Computed values

Within DFT-r2SCAN, CoB in Pnma (-1.6% biaxial strain in the (001) plane) is found to have a first-shell B bond distance (max.) of 2.111 angstrom and a strain perpendicular to the (001) plane of 1.384 %.